* W2S3Se in Cm, sheet, 2 layers: DFT (PBE) hole effective mass (harmonic mean over directions) 0.978 m0
* AgInS2 in Fdd2, no. 43, neutral native In interstitial, biaxially strained by -1% in the (110) plane, cell of 32 atoms: DFT (PBEsol) calculated maximum bandgap in the neighbourhood of the Fermi energy 0.507 eV, calculated E_gap (HOMO-LUMO) 0.000 eV [measured: undoped AgInS2 (chalcopyrite, I-42d): band gap 1.87 eV (300 K)]
* Ga4TeSe2S in P3m1, no. 156, substitutional In impurity at the Ga site (site 1 of 4), 1/16 substitution: HSE06@PBE calculated maximum bandgap in the neighbourhood of the Fermi energy 0.764 eV, calculated E_gap (HOMO-LUMO) 0.764 eV
* YBCO (YBa2Cu3O7), Cl substituting for O (site 2 of 4), 14.3% Cl: DFT (PBE) (remark: doubtful) density of electronic states g(E) within roughly 0.4 eV on either side of the Fermi level 0.396 states/eV per atom
* HfTaNbN3 in P2_1/m, no. 11, neutral missing Ta atom, relative to the pure elements, supercell of 24 atoms: PET-OMAD-S (machine-learned potential) ΔE_f 0.33 eV
* Ge3Si3N8 in P-6, no. 174, substitutional Sb impurity at the Ge site, 1/6 substitution: RPBE (remark: doubtful: it includes the strain energy of another functional's geometry) substitutional energy 3.67 eV
* Cs2ClBr in R-3m, no. 166, (10-10)-oriented surface, 7.4 Å thick layer: HSE06@PBE calculated direct band gap 4.702 eV
* Al2Cu, thin film exposing the (110) face, roughly 12 Å in thickness, outermost Al sites occupied by Sn: DFT (PBE) work function φ 4.22 eV
* NaMnO2 in P2/c, neutral Mn vacancy, 32-atom cell: vdW-DF2 M_tot per cell 1 μB, maximum local spin moment 3.432 μB
* chalcopyrite LiInTe2 in I-42d, (110) surface, 4.6 Å film: rev-vdW-DF2 (remark: doubtful: it includes the strain energy of another functional's geometry) E_surf 0.30 J m⁻²
* Ti3Hf2C2N3 in Cm, no. 8, substitutional Si impurity at the C site (next to 3 Hf and 3 Ti), 25% Si doping: DFT (PBE) density of electronic states g(E) within roughly 0.4 eV on either side of the Fermi level 0.335 states/eV per atom
* ZrGe3O8 in Immm, Hf substituting for Ge (site 2 of 2), 1 in 6: HSE06@PBE calculated maximum bandgap in the neighbourhood of the Fermi energy 3.506 eV, calculated E_gap (HOMO-LUMO) 3.506 eV
* Si3Ge5 in P-43m, no. 215: revTPSS mixing energy relative to Ge and Si in the Fd-3m structure 26.89 meV/atom
* Li2TaNbO6 in R3, no. 146, substitutional Re impurity at the Ta site, 1/4 substitution: DFT (PBEsol) (remark: doubtful) maximum local spin moment 1.280 μB
* Mo4SSe7 in Cm, no. 8, 2D sheet, number of layers: 1: r2SCAN+D3(BJ) CBM effective mass 0.51 m0
* TiVO4 in P-42_1m, no. 113, (100)-oriented surface, 6.8 Å thick layer: DFT (PBEsol) magnetic moment 0.16 μB/atom
* Sr3CaCd4Br16, 2D sheet: DFT-LDA electron affinity (EA) 4.58 eV
* GeCSi4 in P-1, no. 2: DFT (PBEsol) heat of formation 0.10 eV per atom
* AlNbN2 in R-3m, no. 166, (11-20)-oriented surface, 4.3 Å thick layer: DFT-LDA E_surf 3.17 J m⁻²
* Al5PAs3Sb in R3m, no. 160: r2SCAN+rVV10 calculated maximum bandgap in the neighbourhood of the Fermi energy 0.726 eV, calculated E_gap (HOMO-LUMO) 0.726 eV
* CuAu-type MgIn, (110)-oriented surface, 18.3 Å thick layer: DFT-LDA work function φ 4.17 eV
* InGaNAs in R3m, no. 160, substitutional C impurity at the N site, 1/7 substitution: PBE+D3(BJ) (remark: doubtful: it includes the strain energy of another functional's geometry) substitutional energy 1.78 eV
* Ni3Fe, thin film exposing the (111) face, thickness: approx. 8 Å: DFT (PBEsol) (remark: doubtful) degree of spin polarisation around E_F -69.21 %
* rock salt MgSe, (001)-oriented surface, 13.6 Å thick layer: DFT (PBE) (remark: doubtful: it includes the strain energy of another functional's geometry) E_surf 0.38 J m⁻²
* thortveitite-type In2Ge2O7 in C2/m, no. 12, (110)-oriented surface, 16.0 Å thick layer: SevenNet-l3i5 (machine-learned potential) E_surf 0.76 J m⁻²
* In3GaSb4 in Cm, (010) surface, 4.6 Å film: DFT (PBE) VBM depth below vacuum 4.82 eV
* GaAl2P3 in Imm2, no. 44: DFT (PBEsol) heat of formation -0.51 eV per atom
* NbWAl6 in Cmmm, no. 65: r2SCAN meta-GGA cell length a 5.383 Å, length of lattice vector b 8.410 Å, lattice constant c 5.388 Å
* SiP, sheet: PBE0@PBE calculated maximum bandgap in the neighbourhood of the Fermi energy 3.339 eV, calculated E_gap (HOMO-LUMO) 3.339 eV
* CdZn2O3 in R3, no. 146: DFT (PBEsol) (remark: doubtful: the gap is so narrow that the bands may be inverted) CBM effective mass 0.07 m0
* CrB-type YSi, (100)-oriented surface, 6.4 Å thick layer: PET-OMAD-S (machine-learned potential) E_surf 1.55 J m⁻²
* CoPtGeSi in Pmc21, (010) surface, 12.1 Å film: optB88-vdW density of electronic states g(E) within roughly 0.2 eV on either side of the Fermi level 0.363 states/eV per atom